| formula | space group | theory | computed electronic band gap [eV] |
|---|---|---|---|
| YZrGe (yttrium zirconium germanide) | P4/nmm, no. 129 | WC | 0.00 |
| CaYPS | R3m, no. 160 | LMBJ | 1.23 |
| ZrSn2S4Se2 | P3m1 | r2SCAN+D3(BJ) | 0.90 |
| Fr₂CsAuF₆ (francium cesium gold fluoride) | Fm3̄m, no. 225 | r2SCAN meta-GGA | 0.00 |